First-principles data

Task: estimate the GGA-PBEsol result for TiAl3-type InPd$_{3}$ in I4/mmm (remark: doubtful: two programs disagree under PBEsol).
Answer: real refractive index (193 nm) 1.454